DFT results

Calculations on tetragonal V₃K₂O₈ (P4bm, #100) with LDA+U yield a GBT spin-spiral twist rate of 0 ° per nm.